Calculated properties

[r2SCAN+U] MnCoO2 [I-42d, No. 122]: atomic volume = 12.5 Å³ per atom